DFT results

ScAs (scandium arsenide) (P63/mmc) was studied in SG4, where its density of states within about 0.4 eV of the Fermi level equals 0.192 states/eV per atom. A (11-20) slab of Ti2AgCu3 (P3m1) (slab thickness = 8.1 Å) was studied in DFT-r2SCAN, where its work function equals 3.84 eV. A Sn-for-In substitution in Pd2InS3 (P-3m1) (substituted fraction x = 1/6) was studied in DFT-HSE06 (remark: doubtful: the cells may differ in a second way, such as a distortion that only some of them made, so their differences needn't come from the stated change), where its density of states within about 0.4 eV of the Fermi level equals 0.225 states/eV per atom. Within rev-vdW-DF2, a (110) slab of CaZn (Pm-3m) (slab thickness = 15.3 Å) (remark: doubtful: it includes the strain energy of another functional's geometry) is found to have a surface energy of 0.79 J/m².